Computed values

Q: What does DFT-HSE06 give for rhombohedral LiSc4Co2 (R-3m) (remark: doubtful: it relaxed to a cell whose proportions differ from the given one's by over 8%)?
A: The calculated band gap is 0.00 eV.

Q: What does G0W0+BSE give for rhombohedral ScZn3AlO6 (R3m) (at 4.5 GPa)?
A: The binding energy of the lowest direct exciton is 0.569 eV, the energy of the lowest bright exciton is 3.692 eV and the refractive index at 589 nm with excitons is 1.915.

Q: What does DFT (LDA) give for tetragonal FePd2Cu (I4/mmm) (spins parallel)?
A: The magnetic moment is 0.92 μB/atom.

Task: estimate the PET-OMat-S (machine-learned potential) result for tetragonal K2CrCl2Br2 (I4/mmm) (remark: without LO-TO splitting).
Answer: highest zone-center phonon 237 cm-1

Q: What does rVV10 give for monoclinic Ti2VMoSe8 (Cm)?
A: The calculated band gap is 0.00 eV.

Q: What does DFT-HSE06 give for Rb2MnBr4 (Fmmm) (+1% uniaxial strain along [001])?
A: The magnetic moment is 0.00 μB/atom.

Task: estimate the DFT-PBEsol result for monoclinic Al2BiO5 (C2/c).
Answer: volume 11.1 Å³/atom

Task: estimate the MGGAC result for trigonal Ag2Cu3In5 (P3m1) (on the lattice of Ni2Cu3In5) (remark: doubtful).
Answer: density of states within about 0.2 eV of the Fermi level 0.313 states/eV per atom

Task: estimate the DFT-r2SCAN result for SnSi5 (C222).
Answer: hole mass (harmonic mean over directions) 0.195 m_e

Task: estimate the rev-vdW-DF2 result for monoclinic PNO2Cl6 (C2/m).
Answer: formation energy -0.43 eV/atom

Q: What does DFT-PBEsol give for cubic Ir2CdGa (Fm-3m) (remark: without LO-TO splitting)?
A: The highest zone-center phonon is 211 cm-1.

Q: What does DFT-PBEsol give for In4NPAs2 (P-4m2)?
A: The lowest optical phonon at the zone centre (negative if imaginary) is 40.87 cm⁻¹, the reflectance at 589 nm is 34.69 %, the refractive index at 589 nm is 3.633, the extinction coefficient at 589 nm is 0.887, the refractive index at 193 nm is 1.203 and the extinction coefficient at 193 nm is 2.426.

Task: estimate the DFT-r2SCAN result for Cd2SnGeAs4 (Ama2).
Answer: density 5.454 g/cm³, mean distance to the nearest neighbour 2.523 Å, lattice constant a 8.559 Å, lattice constant b 8.534 Å and lattice constant c 11.94 Å

Task: estimate the DFT-PBEsol result for tetragonal La2InO2 (I4/mmm) (+1.6% biaxial strain in the (001) plane, other dimensions held).
Answer: energy relative to the unstrained cell 5.003 meV/atom and mean in-plane stress, positive in tension 2.102 GPa

Q: What does DFT-r2SCAN give for triclinic Na8Mo2N4SO3 (P1) (at 2.5 GPa)?
A: The longest distance from O to its first shell of neighbours is 1.890 Å and the change in volume is -4.955 %.

Task: estimate the AM05 result for orthorhombic Ba2CoAuN2 (Pmmm).
Answer: magnetic moment 0.00 μB/atom